Calculated properties

| Crystal | Symmetry | Theory | Remark | Bulk over shear modulus | Longitudinal sound speed [km/s] | Transverse sound speed [km/s] | Mean sound speed [km/s] | Debye temperature [K] | Minimum lattice thermal conductivity [W/(m K)] |
|---|---|---|---|---|---|---|---|---|---|
| La₃Pt₂Zn₂Si₄ | Immm | r2SCAN meta-GGA | metallic, and in good metals electrons carry most of the heat | 1.94 | 4.73 | 2.62 | 2.92 | 317 | 0.74 |
| CrTeSe₄ | C2/m | r2SCAN+rVV10 | - | 1.56 | 3.35 | 1.97 | 2.18 | 224 | 0.48 |